First-principles data

DD-PBE0 on HSE06 geometries predicts that a Rh interstitial defect in β-silicon nitride (charge 0, spin 1/2, about C1 symmetry, nucleus: Rh with 4 N at 2.38 to 2.58 Å and 2 Si at 2.52 to 2.72 Å, part of the defect and with the most spin) (remark: transition-metal guests' couplings missed their lab check; the orbital term is left out, and may be large) has an isotropic ¹⁰³Rh hyperfine coupling a of 87.1 MHz and an axial ¹⁰³Rh hyperfine coupling b (A∥ = a + 2b) of -21.5 MHz.